First-principles data

crystal & space group & functional & remark & energy relative to the P4/mmm structure [meV/atom] \\
\hline
Ba2ZrTiO6 & P4mm & revPBE & doubtful: it includes the strain energy of another functional's geometry & 2.56 \\